Computed values

crystal; symmetry; case; theory; remark; result
germanium; P63/mmc, hexagonal; hexagonal-diamond structure, in tension along [0001], other stresses relaxed; RPBE; -; "true tensile stress at 15% strain 11.0 GPa; true tensile stress at 16.4% strain 11.1 GPa; true tensile stress at 17.5% strain 11.0 GPa; true tensile stress at 18.8% strain 10.9 GPa; true tensile stress at 20% strain 10.5 GPa"
titanium nitride; Fm-3m, cubic; ordered alloy formed by replacing 1 out of every 8 Ti atoms with V, neutral Ti7VN8 cell of symmetry Fm-3m, in tension along [100], other stresses relaxed; PBEsol; may be of another magnetic state; "true tensile stress at 1% strain 5.63 GPa; true tensile stress at 2.5% strain 13.0 GPa; true tensile stress at 5% strain 22.7 GPa; true tensile stress at 7.5% strain 29.5 GPa; true tensile stress at 10% strain 33.6 GPa; true tensile stress at 12.5% strain 35.3 GPa"
GeTe; R3m; polar rhombohedral structure, in tension along [2-1-10], other stresses relaxed; r2SCAN; -; "true tensile stress at 1% strain 0.68 GPa; true tensile stress at 2.5% strain 1.66 GPa"
niobium trialuminide; I4/mmm, tetragonal; D022 structure, uniaxial tension along [001] at a constant hydrostatic pressure of 4 GPa, all other stress components relaxed, stress and strain measured from the hydrostatic state; RPBE; -; true tensile stress at 15% strain 28.0 GPa
nickel monosilicide; Pnma, orthorhombic; structure type MnP, lattice parameters b < a < c, loaded normal to (001) under uniaxial strain conditions, zero lateral strain; r2SCAN; "the structure may change to another form before the highest stress; not well converged with the k-mesh, so an early peak may not be real; past the first instability in r2SCAN"; "true tensile stress at 20.2% strain 22.1 GPa; true tensile stress at 21% strain 22.4 GPa; true tensile stress at 21.8% strain 22.2 GPa; true tensile stress at 22.5% strain 22.8 GPa; true tensile stress at 24% strain 23.8 GPa; true tensile stress at 27% strain 26.8 GPa"
KTaO3; Pm-3m; cubic perovskite structure, in tension along [111], other stresses relaxed; PBEsol; past the first instability in r2SCAN; "true tensile stress at 15% strain 34.4 GPa; true tensile stress at 17.5% strain 39.4 GPa; true tensile stress at 20% strain 44.2 GPa; true tensile stress at 22.5% strain 48.7 GPa; true tensile stress at 25% strain 52.8 GPa; true tensile stress at 27.5% strain 56.7 GPa"
ruthenium; P63/mmc, hexagonal; ordered alloy formed by replacing 1 out of every 16 Ru atoms with S, neutral Ru15S cell of symmetry Pm, in tension along [0001], other stresses relaxed; RPBE; the cell distorts with no load, and only one orientation of that was followed; "true tensile stress at 10.6% strain 25.9 GPa; true tensile stress at 11.2% strain 25.0 GPa; true tensile stress at 12.5% strain 22.4 GPa"
Co; P63/mmc; in uniaxial strain normal to (10-10), lateral lattice held; r2SCAN; past the first instability in PBEsol; true tensile stress at 45% strain 31.3 GPa
cadmium selenide; P63mc, hexagonal; wurtzite, uniaxial tension along [2-1-10], all other stress components relaxed; PBEsol; -; "true tensile stress at 1% strain 0.42 GPa; true tensile stress at 2.5% strain 1.05 GPa; true tensile stress at 5% strain 1.99 GPa; true tensile stress at 7.5% strain 2.82 GPa; true tensile stress at 10% strain 3.56 GPa; true tensile stress at 12.5% strain 4.18 GPa"
PtAl2; Fm-3m; fluorite-type structure, in tension along [210], other stresses relaxed; r2SCAN; past the first instability in r2SCAN; "true tensile stress at 25% strain 24.9 GPa; true tensile stress at 27.5% strain 26.3 GPa; true tensile stress at 30% strain 27.2 GPa; true tensile stress at 32.5% strain 27.6 GPa; true tensile stress at 35% strain 27.3 GPa; true tensile stress at 37.5% strain 26.1 GPa"
zinc telluride; F-43m, cubic; under [111] uniaxial tensile stress; r2SCAN; -; "true tensile stress at 13.5% strain 7.71 GPa; true tensile stress at 15% strain 7.62 GPa; true tensile stress at 17.5% strain 6.27 GPa"
Cu; Fm-3m; ordered alloy with Li on 1 of 16 Cu sites, neutral Cu15Li cell of symmetry Im-3m, in tension along [110], other stresses relaxed; r2SCAN; -; "true tensile stress at 1% strain 1.34 GPa; true tensile stress at 2.5% strain 2.95 GPa; true tensile stress at 5% strain 4.54 GPa; true tensile stress at 6.2% strain 4.95 GPa; true tensile stress at 7.5% strain 5.05 GPa; true tensile stress at 8.1% strain 5.01 GPa"
W; Im-3m; ordered alloy with Mg on 1 of 16 W sites, neutral W15Mg cell of symmetry Pm-3m, in tension along [100], other stresses relaxed; PBEsol; -; "true tensile stress at 1% strain 3.68 GPa; true tensile stress at 2.5% strain 8.66 GPa; true tensile stress at 5% strain 15.7 GPa; true tensile stress at 7.5% strain 20.9 GPa; true tensile stress at 10% strain 24.1 GPa; true tensile stress at 12.5% strain 25.7 GPa"
tantalum trialuminide; I4/mmm, tetragonal; D0₂₂, uniaxial deformation normal to (001) with the transverse lattice clamped; r2SCAN; past the first instability in r2SCAN; "true tensile stress at 18% strain 30.9 GPa; true tensile stress at 21% strain 32.1 GPa; true tensile stress at 24% strain 32.6 GPa; true tensile stress at 27% strain 32.3 GPa; true tensile stress at 30% strain 31.5 GPa"
beryllium oxide; P63mc, hexagonal; wurtzite, uniaxial tension along [2-1-10], all other stress components relaxed; PBEsol; -; "true tensile stress at 1% strain 3.77 GPa; true tensile stress at 2.5% strain 9.04 GPa; true tensile stress at 5% strain 16.8 GPa; true tensile stress at 7.5% strain 23.4 GPa; true tensile stress at 10% strain 29.0 GPa; true tensile stress at 12.5% strain 33.6 GPa"
hafnium carbide; Fm-3m, cubic; under [110] uniaxial tensile stress; RPBE; -; "true tensile stress at 1% strain 4.07 GPa; true tensile stress at 2.5% strain 9.86 GPa; true tensile stress at 5% strain 18.6 GPa; true tensile stress at 7.5% strain 26.3 GPa; true tensile stress at 10% strain 32.8 GPa; true tensile stress at 12.5% strain 38.3 GPa"